r2SCAN, of the electrons alone, at long wavelengths gives NaICl4 (space group I4/mcm) a refractive index of 1.979 and a birefringence of 0.300.
r2SCAN gives VMgNaO4 (space group Cmcm) a static dielectric constant of 12.7.
r2SCAN+rVV10 predicts that SiB2O5 (space group P1) has a computed least direct gap of 6.98 eV.
r2SCAN+rVV10 predicts that PdRb2Te2 (space group Immm) has a static dielectric constant of 9.4.
LDA predicts that NbKSiO5 (space group P41) has a net magnetic moment of 0.00 μB per atom.
Boltzmann equation in r2SCAN predicts that ThBiHoO2 (space group I4mm) (temperature: 300) has a mean lattice thermal conductivity at 300 K by the Boltzmann equation in r2SCAN of 5.20 W/(m K), a lattice thermal conductivity in its worst direction at 300 K by the Boltzmann equation in r2SCAN of 3.28 W/(m K), a ratio of the best direction's lattice thermal conductivity to the worst's at 300 K by the Boltzmann equation in r2SCAN of 1.88, a mean width of the phonons, as a share of their frequency, at 300 K by the Boltzmann equation in r2SCAN of 1.5 % and a share of the lattice thermal conductivity that is tunnelling between modes at 300 K by the Boltzmann equation in r2SCAN of 2 %.
r2SCAN+rVV10 predicts that VO3H2 (space group Ima2) has a density of 3.37 g/cm³, an energy above competing phases of 7 meV/atom and a cohesive energy of 4.89 eV/atom. In experiments on VO3H2 (duttonite, C2/c), the density is 3.24 g/cm³ (calculated from X-ray cell).
HSE06 predicts that half-Heusler RhZrSb has a computed least direct gap of 2.49 eV.
r2SCAN+D4 gives Ag2IF·H2O (space group P21) a formation energy of -0.90 eV per atom.
r2SCAN gives ReTa2Ti (space group Fm-3m) a largest atomic moment of 0.82 μB, a magnetisation of 0.00 T, a size of the spin polarisation at Fermi level of 0.0 % and a lead of parallel spins over the best other order of -37 meV per magnetic atom.
r2SCAN gives Cd2AsO4F (space group C2/c) a formation energy of -1.67 eV per atom.
r2SCAN+rVV10 gives Ac2SnTe4Se3 (space group P21/m) a formation energy of -1.26 eV per atom.